## Sr3Tl6As4P2 in P-1
LDA results
remark: doubtful: it includes the strain energy of another functional's geometry
energy of mixing from SrTl2As2 and SrTl2P2 in the R-3m structure: 1.127 meV/atom

## SrTl2AsP in P1
r²SCAN results
energy of mixing from SrTl2As2 and SrTl2P2 in the R-3m structure: 2.340 meV/atom